Simulation summary

compound; symmetry; theory; volume [Å³/atom]
TcMn6Ir6; P4/mmm; DFT (r2SCAN); 14
V5C3H2; C2/m; DFT (r2SCAN); 9
GaInMg2O5; P63mc; DFT (r2SCAN); 12
CrAgK2F6; Fm-3m; r2SCAN+U; 15